Computed values

CuPbBr3 in Cmcm, no. 63 was studied in HSE06, where its theoretical band gap equals 2.7 eV. potassium hexafluoroantimonate in P42/mcm, no. 132 was studied in HSE06, where its theoretical band gap equals 7.7 eV. PtRb2H6 in P63mc, no. 186 was studied in HSE06, where its theoretical band gap equals 5.4 eV. Within HSE06+D3, InSrIO6 in P312, no. 149 is found to have a theoretical band gap of 4.3 eV. sodium lanthanum sulfide in C2, no. 5 was studied in HSE06, where its theoretical band gap equals 3.2 eV. cesium hydroxide in Pnma, no. 62 was studied in PBE0, where its theoretical band gap equals 5.6 eV. CsLiWO4 in I-4 was studied in HSE06, where its theoretical band gap equals 6.3 eV. RbNaTl2OBr2 in Imm2 was studied in rev-vdW-DF2, where its theoretical band gap equals 2.0 eV. BaBe3O4 in P-62c was studied in HSE06, where its theoretical band gap equals 5.9 eV. RuSrS2 in R-3m, no. 166 was studied in GW (G0W0 from r²SCAN), where its theoretical band gap equals 1.5 eV. BaLaMnH6 in F-43m was studied in HSE06, where its theoretical band gap equals 1.7 eV. BiAgBa in P63/mmc, no. 194 was studied in HSE06, where its theoretical band gap equals 0.0 eV.